second reaction intermediate of Si-O bond breaking in the wet etching of SiO2 by aqueous HF2⁻ (cluster model Si(OSiH3)2Cl-OSiH3), 3 further explicit waters, etchant at 1 mol/L, associative path; at this point: adduct; ωB97M-V/SMD//B3LYP-D4; Wiberg bond index of the Si–O bond to the leaving group 0.43; net atomic charge of the silicon centre from intrinsic atomic orbitals 1.81 e; q_IAO(leaving O) -0.87 e; new-bond Si–F Wiberg index 0.60
MoS + S⁻ channel of DEA to gaseous MoS2; ωB97M-V//ωB97X-D3(BJ) (remark: not checked against measurements); thermochemical threshold Eth(0 K) 2.36 eV
monoclinic O2Zr (space group P2_1/c), substitutional germanium impurity at the zirconium site, charge +1, spin 1/2, about C1 symmetry, nucleus: O with 4 Zr at 2.15 to 2.29 Å, 2.53 Å from the atom with the most spin; r2SCAN on HSE06 geometries (remark: in a test radical the isotropic part was over 25% off the all-electron value); ¹⁷O hyperfine coupling (Axx + Ayy + Azz)/3 -6.54 MHz; anisotropic ¹⁷O hyperfine coupling constant b (A∥ = a + 2b) -4.85 MHz
O-deficient, Ga-doped monoclinic Hf0.5Zr0.5O2 (P21/c), 6.25% of cation sites holding Ga and 1.56% of O sites empty for charge neutrality, epitaxially strained to the (001) plane of the polar phase at +2% biaxial strain, in its own lowest-energy orientation, single Hf15Zr15Ga2O63 SQS; r2SCAN+rVV10; effective coordination number of Ga 5.0; average length of bonds to Ga 1.978 Å; effective coordination number of Hf 6.6; average length of bonds to Hf 2.122 Å; effective coordination number of Zr 6.5; average length of bonds to Zr 2.129 Å